At the optB88-vdW//rev-vdW-DF2 level, RuCl2(CO)2 on the (0001) surface of ruthenium precovered with 4.9 iodine atoms per nm² (lateral cell area: 1.02 nm²) (remark: the same calculation in rev-vdW-DF2 missed its lab check on clean surfaces; it binds differently on the clean surface) shows a change in adsorption energy from the clean surface (positive if weaker) of 2.07 eV.